crystal  system  theory  result
sinoite (Si2N2O)  N_O defect, q = 0, S = 1/2, approximate Cs symmetry  HSE  net spin on all the N atoms 0.98 electrons; net spin on all the O atoms 0.01 electrons; net spin on all the Si atoms 0.01 electrons
β-Si3N4  Si_N defect, charge state +2, total spin 1/2, N site with CN = 3 (avg. N–Si 1.73 Å), point group ≈ C1  r²SCAN on HSE06 geometries  net spin on all the N atoms 0.45 electrons; net spin on all the Si atoms 0.55 electrons